According to optB88-vdW, Ga3B3N4As2 (space group Amm2) has an average DOS within approximately ±0.4 eV of the Fermi level of 0.155 states/eV per atom.
At the LDA+SOC level, trigonal NbW3S5Te3 (space group No. 156) (+3% biaxial strain in the (0001) plane) shows an average DOS within approximately ±0.4 eV of the Fermi level of 0.283 states/eV per atom.
According to r²SCAN, tetragonal ZrNbMo2Cr4C4 (space group No. 107) has an average DOS within approximately ±0.4 eV of the Fermi level of 0.605 states/eV per atom.
According to r²SCAN, trigonal Ti3IrCo2 (space group No. 164) (+2% uniaxial strain along [1-100]) has an average DOS within approximately ±0.4 eV of the Fermi level of 0.577 states/eV per atom, a spin polarisation near the Fermi level of 58.59 % and a maximum local spin moment of 1.536 Bohr magnetons.
At the r²SCAN level, defect pyrochlore lead metastannate (at 6 GPa) shows an average DOS within approximately ±0.4 eV of the Fermi level of 0.517 states/eV per atom.
According to MS-B86bl, orthorhombic Sc4Bi3Se (space group No. 65) (Cmmm order) has an average DOS within approximately ±0.4 eV of the Fermi level of 0.383 states/eV per atom.
According to HSE06, orthorhombic iridium monosilicide has an average DOS within approximately ±0.4 eV of the Fermi level of 0.306 states/eV per atom.
According to GGA-PBEsol, monoclinic CoRuCu10 (space group No. 8) (Cm order) has an average DOS within approximately ±0.4 eV of the Fermi level of 0.670 states/eV per atom, a spin polarisation near the Fermi level of -15.84 % and a maximum local spin moment of 1.303 Bohr magnetons.
At the GGA-PBEsol level, orthorhombic Pt2CoPdNi4Si4 (space group No. 42) shows an average DOS within approximately ±0.4 eV of the Fermi level of 0.391 states/eV per atom.
According to HSE06, monoclinic Co2Fe5Ni5 (space group No. 12) has an average DOS within approximately ±0.4 eV of the Fermi level of 0.310 states/eV per atom, a spin polarisation near the Fermi level of -30.16 % and a maximum local spin moment of 3.327 Bohr magnetons.
According to HSE06, Mn2FePtNi8 (space group Cm) (+1.6% biaxial strain in the (100) plane, other dimensions held) has an average DOS within approximately ±0.4 eV of the Fermi level of 0.212 states/eV per atom, a spin polarisation near the Fermi level of -0.89 % and a maximum local spin moment of 3.960 Bohr magnetons.
According to HSE06+D3(BJ), trigonal Hf4TaS9Te (space group No. 156) has an average DOS within approximately ±0.4 eV of the Fermi level of 0.203 states/eV per atom.
According to WC, trigonal V2SnO6 (space group No. 162) (no spin) has an average DOS within approximately ±0.4 eV of the Fermi level of 0.662 states/eV per atom.
At the TASK level, Mn6FeCo5 (space group Immm) shows an average DOS within approximately ±0.4 eV of the Fermi level of 1.061 states/eV per atom, a spin polarisation near the Fermi level of -32.88 % and a maximum local spin moment of 3.365 Bohr magnetons.
At the HSE12s level, AlCoAg14 (space group Cmmm) shows an average DOS within approximately ±0.4 eV of the Fermi level of 0.226 states/eV per atom, a spin polarisation near the Fermi level of -1.33 % and a maximum local spin moment of 2.057 Bohr magnetons.
According to WC, LiNi5 (space group R32) (spins ferromagnetic) has an average DOS within approximately ±0.4 eV of the Fermi level of 1.341 states/eV per atom, a spin polarisation near the Fermi level of -56.76 % and a maximum local spin moment of 0.624 Bohr magnetons.
According to GGA-PBEsol, orthorhombic In8B2AsPSb8 (space group No. 21) has an average DOS within approximately ±0.4 eV of the Fermi level of 0.136 states/eV per atom.
According to r²SCAN, Y6Cu6InGe2 (space group C2/m) (at 5 GPa) has an average DOS within approximately ±0.4 eV of the Fermi level of 0.566 states/eV per atom.
At the WC level, trigonal Ti2MnF9 (space group No. 164) shows an average DOS within approximately ±0.4 eV of the Fermi level of 0.431 states/eV per atom, a spin polarisation near the Fermi level of 73.41 % and a maximum local spin moment of 4.414 Bohr magnetons.
At the optB88-vdW level, cubic Ni2GeS4 (space group No. 227) (+3% biaxial strain in the (001) plane, other dimensions held) shows an average DOS within approximately ±0.4 eV of the Fermi level of 0.738 states/eV per atom.
At the r²SCAN level, AuCu3-type YTl3 (space group No. 221) (on the lattice of UTl3) shows an average DOS within approximately ±0.4 eV of the Fermi level of 0.511 states/eV per atom and a highest Gamma-point phonon wavenumber of the calculated cell of 128.6 cm⁻¹.
At the SG4 level, monoclinic HfScCu2Si2 (space group No. 11) shows an average DOS within approximately ±0.4 eV of the Fermi level of 0.446 states/eV per atom.
At the HSE06 level, orthorhombic Y3Ni4Sn4 (space group No. 71) shows an average DOS within approximately ±0.4 eV of the Fermi level of 0.431 states/eV per atom.
At the GAM level, trigonal InAlBAs3 (space group No. 156) (P3m1 order with 33% unlike pairs) shows an average DOS within approximately ±0.4 eV of the Fermi level of 0.057 states/eV per atom.
According to BEEF-vdW, tetragonal Ni12MgSi3 (space group No. 123) has an average DOS within approximately ±0.4 eV of the Fermi level of 0.886 states/eV per atom, a spin polarisation near the Fermi level of -16.34 % and a maximum local spin moment of 0.261 Bohr magnetons.
At the GGA-PBEsol level, tetragonal RhIn3 (space group No. 136) (+0.75% biaxial strain in the (110) plane) shows an average DOS within approximately ±0.4 eV of the Fermi level of 0.331 states/eV per atom, an E_strain of 1.218 meV/atom and an avg. in-plane stress (+ = tension) of 1.208 GPa.
According to PBEsol+D3(BJ), orthorhombic STe2 (space group No. 42) (remark: doubtful) has an average DOS within approximately ±0.4 eV of the Fermi level of 0.367 states/eV per atom.
According to r²SCAN, monoclinic Au7In2Ga2 (space group No. 12) (-1% biaxial strain in the (001) plane) has an average DOS within approximately ±0.4 eV of the Fermi level of 0.278 states/eV per atom.
At the GGA-PBEsol level, monoclinic W5Te8 (space group No. 12) (+1.5% uniaxial strain along [001]) shows an average DOS within approximately ±0.4 eV of the Fermi level of 0.579 states/eV per atom, an E_strain of 2.077 meV/atom and a stress along the uniaxial loading direction (positive for tension) of 1.834 GPa.
According to GGA-PBEsol, hexagonal Y2NiGe3 (space group No. 191) (+1.5% biaxial strain in the (11-20) plane) has an average DOS within approximately ±0.4 eV of the Fermi level of 0.396 states/eV per atom, an E_strain of 4.727 meV/atom and an avg. in-plane stress (+ = tension) of 2.694 GPa.
According to AM05, orthorhombic LiNi2 (space group No. 74) has an average DOS within approximately ±0.4 eV of the Fermi level of 1.016 states/eV per atom, a spin polarisation near the Fermi level of -44.61 % and a maximum local spin moment of 0.418 Bohr magnetons.
At the r²SCAN level, trigonal NiTi (space group No. 157) (at 2 GPa) shows an average DOS within approximately ±0.4 eV of the Fermi level of 0.914 states/eV per atom, a spin polarisation near the Fermi level of 21.71 % and a maximum local spin moment of 0.366 Bohr magnetons.